near-interfacial O_i defect in an a-HfO2/a-InGaZnO4 stack, depth 0.7 Å in amorphous InGaZnO4 measured from interface 1, bonds to 1 In and 1 O in the +1 charge state and to 1 Ga, 1 In and 1 Zn in the -2 state by HSE06 (remark: one site in one model) => net magnetic moment (spin only) in charge state 0 0.00 μB, d(O–O), shortest bond of the O atom, q = 0 1.442 angstrom, q_IAO(O), charge state 0 -0.44 e
the transition state of the gas-phase silylation WOF4 + Si2Cl6 → WO(SiCl3)F3 + SiCl3F, singlet path by ωB97X-D3(BJ) => breaking W–F bond length 2.19 angstrom, W-F Mayer bond order (breaking bond) 0.29, scissile Si–Si bond length 2.67 angstrom, MBO of the breaking Si–Si bond 0.54, d(W–Si) of the forming bond 3.08 angstrom, W–Si Mayer bond order (forming bond) 0.23
gallium nitride, Sc substituting for Ga adjacent to interstitial N, charge 0, spin 1/2, about C1 symmetry, nucleus: Ga with 4 N at 1.91 to 1.95 Å, 2.54 Å from the atom with the most spin by HSE06 (remark: the isotropic part lacks core polarization) => Fermi contact term for ⁶⁹Ga 174 MHz, axial hyperfine coupling constant b of ⁶⁹Ga (with A∥ = a + 2b) 18.5 MHz
an O vacancy near the interface of SiO2 on Si0.5Ge0.5(001) strained to Si, 5.7 Å into the amorphous SiO2 from interface 1, total charge 0, reaction: Si-Si + a free H atom → Si• + H-Si, or a bridge of H by HSE06 (remark: one path at one site in one model; not checked against measurements) => activation barrier in the forward direction 0.04 eV, reverse energy barrier 1.75 eV, energy difference between final and initial states, E_f − E_i -1.71 eV
amorphous In-Ga oxide (In:Ga = 3:1), O atom (bonded to 3 In; 3.42 Å from the defect) at an O vacancy holding one H (charge +1; as H on metal; the missing O was bonded to 3 In; nearest metals In at 2.2 Å, In at 2.5 Å, In at 2.6 Å, In at 2.8 Å and Ga at 3.0 Å) by r2SCAN (remark: such values missed their lab check; a learned potential made the glass) => ¹⁷O C_Q 4.63 MHz, asymmetry parameter η of the electric field gradient tensor 0.34
hydroxylated monoclinic ZrO2(-111), with 4.5 bridging OH per nm², As atom (bonded to 3 H, and to Zr of the surface) of intact adsorbed AsH3, coverage 0.75 per nm² by r2SCAN ΔSCF on r2SCAN+rVV10 geometries (remark: its lab check passed, but had no case like this; its calibration, in a metal, may not carry over) => BE(As 3d5/2) relative to E_vac of the surface prior to adsorption (single-line experimental calibration) 47.99 eV
gaseous In(OAc), name: (acetato)indium by G0W0@ωB97X-D3(BJ)//ωB97X-D3(BJ) (remark: not checked against measurements) => binding energy of occupied level 8 counted down from the HOMO, degenerate levels counted once 15.8 eV, binding energy of occupied level 9 counted down from the HOMO, degenerate levels counted once 18.0 eV, binding energy of occupied level 10 counted down from the HOMO, degenerate levels counted once 24.0 eV, binding energy of occupied level 11 counted down from the HOMO, degenerate levels counted once 24.3 eV, binding energy of occupied level 12 counted down from the HOMO, degenerate levels counted once 24.5 eV, binding energy of occupied level 13 counted down from the HOMO, degenerate levels counted once 29.7 eV
free-standing ZrO2 slab (parent phase: tetragonal P42/nmc, orientation: (101), cation layers: 6), indexed with a = 3.6 Å, b = 3.6 Å, c = 5.2 Å, clean slab, 2 Zr replaced by Dy in the middle layers, with 1 O vacancy, per 45 Å² cell by r2SCAN+rVV10 (remark: not checked against measurements; the doped film is only metastable; the k-mesh can miss a band edge; 4f levels left out) => ionisation energy I measured to the upper of the slab's two vacuum levels 7.14 eV, ionization energy of the surface with the lower vacuum level 7.10 eV, electron affinity χ on the side with the higher vacuum level 2.90 eV, electron affinity of the surface with the lower vacuum level 2.85 eV, calculated energy gap (counting any surface states) 4.25 eV
rutile titanium dioxide [#136], Pd substituting for Ti, charge +1, spin 1/2, about C1 symmetry, nucleus: Pd with 6 O at 1.94 to 1.98 Å, part of the defect, 1.94 Å from the atom with the most spin by HSE06 (remark: a lower, rearranged state exists) => net spin within the atom's Voronoi cell 0.077 electrons, s-orbital spin population in the atom's PAW sphere -0.001 electrons, site-projected net spin of p character (PAW sphere) -0.003 electrons, d-projected spin magnetization within the atom's PAW sphere 0.079 electrons
near-interfacial H_i defect in the a-Al2O3/single-layer MoS2 heterostructure, on the a-Al2O3 side, 5.7 Å from interface 2, bonds: 1 O at charge +1, 2 Al at charge -1 by HISS (remark: one site in one model; its depth differs with its charge; the same calculation in HSE06 missed its lab check) => spacing of the (q/q−1) and (q+1/q) charge transition levels, U_eff = ε(q/q−1) − ε(q+1/q), at q = 0 -4.39 eV
reaction N2* → 2 N* on Mo/Si-terminated tetragonal MoSi2(110) by harmonic transition-state theory on optB88-vdW//rev-vdW-DF2 (remark: the same calculation in rev-vdW-DF2 missed its lab check on barriers) => log10(k_f/s⁻¹) at 200 °C 0.0, log10(k_f/s⁻¹) at 300 °C 2.0, log10(k_f/s⁻¹) at 400 °C 3.4, log10 of the reverse rate coefficient in s⁻¹ per surface site at 300 °C, for unit coverages of the reacting species -12.6, reactive sticking coefficient at 300 °C (log10) -5.0
F on O's site in amorphous InGaZnO4 (cooled at 3 K/ps) by HISS (remark: a learned potential made the glass; not checked against measurements; a lower hop is often missed; one hop doesn't show how mobile it is) => standard deviation across sites of the lowest single-hop activation energy of F, charge +1 0.77 eV
4H-SiC (P63mc) with Pb on 6.25% of the Si sites (3.0×10²¹ cm⁻³), periodic array of neutral dopants, site beside 4 C (hexagonal), at the undoped r2SCAN lattice, site symmetry 3m, no spin-orbit coupling by LAK on r2SCAN geometries (remark: not checked against measurements; another form is close in energy, and other methods may prefer it) => ratio of free-carrier concentration in the host bands to dopant concentration 0.00
AlN(10-10) passivated with one NH2 group on every outermost Al and one H atom on every outermost N, band of the bend of NH bonded to three Al (the highest in wavenumber of 4 such; one mode per cell) at the reacting site before the step N-H* + N-Hf(NH2)3* → (N)2Hf(NH2)2* + NH3 (earlier: HfCl4 binds at N-H and loses Cl as HCl, then NH3 replaces the grafted group's Cl with NH2, releasing HCl (three times)), in-plane cell area of 0.9 nm² by PBEsol (remark: not checked against measurements; another conformer than in r2SCAN+rVV10; rough, from few k-points) => per-cell infrared absorption intensity summed over x and y in the surface plane 48 km/mol
a-SiC:H with 42 at.% H (modeled as Si40C44H60), reaction Si-H + HBr → Si-Br + H2 of one molecule with one Si-H bond, single site chosen for low TS energy, bond length: 1.5 Å, attacked Si coordination: 1 H + 3 C, leaving H coordination: 1 Si by r2SCAN on r2SCAN+rVV10 geometries (remark: not checked against measurements; the glass is a bond-switching model) => E(pre-reaction complex) − E(empty glass) − E(free molecule) 0.04 eV
amorphous phase of In-Ga-Zn-O with 3:1:1 cation stoichiometry, In atom (bonded to 5 O; 3.87 Å from the defect) at an O vacancy with one H 2.8 Å away (charge -1; as H on metal; the missing O was bonded to 3 In and 1 Ga; the metals nearest to the vacant site are Ga at 1.4 Å, In at 2.0 Å, In at 2.5 Å, In at 3.6 Å and Ga at 3.9 Å) by r2SCAN (remark: not checked against measurements; a learned potential made the glass; metals trap two of the electrons, and in HSE06 such forms are almost never as stable as charge +1; without the cell's charged background, about 0.2 eV higher per unit of positive charge; with the core hole its sign may differ) => initial-state contribution to the In 1s binding energy shift from the average over In atoms in the defect-free film -0.12 eV, initial-state In 1s core-level binding energy shift relative to the same atom in the defect-free structure 0.00 eV